First-principles data

As2 Cu4 Li1 P1 in P4/mmm, at 12 GPa
functional: GGA-PBEsol
a-axis length: 3.352 angstrom
cell parameter along the c axis: 11.16 angstrom
density: 5.851 g/cm³
mean distance to the closest neighbouring atom: 2.297 angstrom
shortest As nearest-neighbour distance: 2.270 angstrom
distance from arsenic to the furthest atom in its first coordination sphere: 2.400 angstrom

Cu2 In1 O4 Sc1 in P-3m1
functional: HSE
calculated lowest direct band-gap energy E_dir: 2.710 eV

C3 Hf3 Mo2 N3 W1 in P31m, (0001) plane strained biaxially by +2%, remaining dimensions unchanged
functional: MACE-MPA-0 (machine-learned potential)
strain energy per atom: 14.43 meV per atom
mean biaxial stress (tension positive): 9.746 GPa

O8 Sn1 Ti3 in C2/m, (001) in-plane biaxial strain of +2.4%
functional: PET-OMat-S (machine-learned potential)
average volume per atom: 11.4 Å³ per atom

3C-GeC
functional: HSE06@PBE
calculated lowest direct band-gap energy E_dir: 4.515 eV

ordered In0.5Al1.5O3 in R-3
functional: SevenNet-l3i5 (machine-learned potential)
remark: without LO-TO splitting
ω_max(Γ): 703 1/cm

Pb2Ta2O7 in Fd-3m, on the lattice of Cd2Ta2O7
functional: SCAN
calculated lowest direct band-gap energy E_dir: 1.681 eV

Sc3YGa2N6 in Cm, on the lattice of Sc3YAl2N6
functional: GGA-PBE
directionally averaged hole effective mass (harmonic mean): 0.657 m_e

In1 Sb3 Te6 in R3m
functional: LDA
remark: doubtful
density of states N(E) averaged over approximately E_F ± 0.2 eV: 0.084 states/eV per atom

15R-ZnS in R3m, started as R3m (form 2)
functional: GGA-PBEsol
energy per atom referenced to form 1 in space group R3m: -0.080 meV per atom

Al3 La2 Lu1 O9 in Cmmm, at 3 GPa
functional: LAK
directionally averaged hole effective mass (harmonic mean): 0.895 m_e

As2 Ge1 S2 Te2 in Cm, at 2 GPa
functional: GGA-PBEsol
remark: doubtful: the result may have an error that comes from the set-up or the analysis
distance from arsenic to the furthest atom in its first coordination sphere: 3.098 angstrom